First-principles data

Within DFT-HSE06, Bi3S4Cl (C2/m) is found to have a calculated band gap of 1.12 eV. Within r2SCAN+U, Ca2MnTaO6 (No. 14) is found to have a field gradient Vzz (Ca) of -2.28 ×10²¹ V/m², a field gradient's asymmetry (Ca) of 0.64, a quadrupole coupling size (Ca) of 2.25 MHz, a highest NQR line (Ca) of 0.462 MHz, a field gradient Vzz (Mn) of 6.22 ×10²¹ V/m² and a field gradient's asymmetry (Mn) of 0.06. Within DFT-r2SCAN, Ti2Nb3Mo4 (P-3m1) is found to have an absorption of a small sphere in water (400 to 700 nm) of 11 μm²/μm³ and an absorption of a small sphere in water (700 to 1350 nm) of 4.0 μm²/μm³. ordered Zr0.5Ti0.5Sb (No. 4) was studied in DFT-r2SCAN, where its permittivity at 633 nm (ε1) equals 5.8 and its permittivity at 633 nm (ε2) equals 19.